Computed values

Task: estimate the PBEsol + Landauer transport result for Cu at the Σ5 (310)[001] symmetric tilt grain boundary in bcc Mo (substituting for Mo, 1.27 solute atoms per nm²) (remark: the same calculation in r2SCAN missed its lab check on pure metals' clean boundaries; may not be converged).
Answer: solute contribution to the specific grain boundary resistance 0.128 fΩ m², RA product 0.766 fΩ m², average electron reflection coefficient 49.2 % and Landauer–Büttiker conductance per unit area 0.6425 ×10¹⁵ S/m²

Q: What does LAK give for Rh$_{2}$Si (Pnma) (remark: not checked against measurements)?
A: The ballistic conductance per unit area across the (111) plane is 0.509 ×10¹⁵ S/m² and the ballistic conductance per area, mean over all planes is 0.529 ×10¹⁵ S/m².

Q: What does r2SCAN+rVV10 give for one Kr atom in low-density amorphous SiO$_{2}$ (at the bottleneck of one simulation cell, within a ring of 8 Si and 8 O, centered 2.72 Å from the nearest atom of the unperturbed glass, shortest contact Kr···O 2.95 Å) (remark: not checked against measurements; the glass is a bond-switching model)?
A: The permeation activation energy E$_{P}$ (maximum along the most favorable pathway through the glass, measured from the free gas) is 0.12 eV, the diffusion energy barrier ΔE$_{diff}$ (top of the easiest pathway through the glass, with the lowest-energy site as zero) is 0.45 eV and the change in the permeation barrier due to zero-point motion is 0.01 eV.

Task: estimate the ωB97M-V//r2SCAN+rVV10 result for the reaction H* + H* → H2(g) (recombinative desorption) at the two atoms of one dimer (Si-H and Si-H) on H-terminated Si$_{0.75}$Ge$_{0.25}$(001)-(2×1) (2.41 nm² supercell) (remark: not checked against measurements; one random arrangement of the alloy).
Answer: ΔE$_{rxn}$ (separated products) 2.35 eV, ΔE$_{r}$ to the adsorbed product state, prior to desorption 2.27 eV and energy required to desorb the gaseous product 0.08 eV

Q: What does r2SCAN+rVV10 give for the reaction N-H* + RuCp2 → N-Ru(C5H5)* + CpH (RuCp2 = bis(cyclopentadienyl)ruthenium) at a full inhibitor layer of acetic acid (bound by AcOH + NH2* → C2H3O2* + NH3; 4.3 per nm²) on non-crystalline Si$_{3}$N$_{4}$ with 4.3 surface NH$_{2}$ and 4.3 surface NH per square nanometer (surface cell area 1.16 nm²) (remark: one patch of a glass that a learned potential made; the slab has a lower form)?
A: The interatomic distance between the reacting hydrogen and carbon atoms at the transition state is 1.34 Å, the interatomic distance between the reacting ruthenium and nitrogen atoms at the transition state is 2.24 Å, the interatomic distance between the reacting nitrogen and hydrogen atoms at the transition state is 1.37 Å, the minimum reacting Ru-C separation at the transition state among 5 is 2.32 Å and the largest of 5 reacting Ru–C interatomic distances at the saddle point is 3.10 Å.

Q: What does HSE06-D3(BJ) on r2SCAN+rVV10 geometries give for a bilayer of α-In2Se3-type In2S3 (fourfold side down) on α-In2Se3-type In2S3 (fourfold side up) midway between AcBbA BaAcB and AcBbA CbBaC stacking (sites lettered from the bottom, anions in capitals) (remark: not checked against measurements; a layer's own planes slip at some shifts, so it may keep its form only by symmetry; sensitive to the layer spacing, which this method didn't relax)?
A: The energy relative to AcBbA BaAcB stacking is 26.90 meV per unit cell.

Q: What does r2SCAN molecular dynamics give for the Ge PKA in Ge (Fd$\bar{3}$m) (PKA coordinated by 4 Ge, 144-atom supercell, 0 K, recoil direction [-1 0.19 0], 47° from the direction to a bonded neighbor, impact parameter 1.5 Å with the Ge atom 4.5 Å ahead)?
A: The maximum PKA displacement at a recoil energy of 18.8 eV is 4.07 Å and the maximum PKA displacement at a recoil energy of 20.6 eV is 5.77 Å.

Q: What does r2SCAN+rVV10 give for isolated Cr atom on substrate-free 1H-MoS$_{2}$ single layer with a same-side S vacancy pair on nearest-neighbour sites of the upper face (adsorption site on approach from below)?
A: The net Bader charge of Cr is 0.96 e, the Hirshfeld spin population of Cr, N↑ − N↓ is 4.24 Bohr magnetons, the total spin moment M$_{tot}$ is 4 Bohr magnetons, the minimum Cr–S separation is 2.36 Å and the minimum Cr–Mo separation is 2.89 Å.